Computed values

crystal  functional  remark  ΔE (vs. P63/mmc phase) [meV atom⁻¹]
zinc-blende boron nitride  non-SCC DFTB+LJ (tight binding)  doubtful: it includes the strain energy of another functional's geometry  387.2